Crystal; Space group; Case; Theory; 1D u_rms(Sb) at 298 K (r2SCAN) [Å]
Pa3Co3Sb4; No. 220; element: Sb; r2SCAN, harmonic; 0.068
ScRuSb; Pnma; element: Sb; r2SCAN, harmonic; 0.072
Y3Cu3Sb4; No. 220; element: Sb; r2SCAN, harmonic; 0.076
HfTcSb; No. 62; element: Sb; r2SCAN, harmonic; 0.073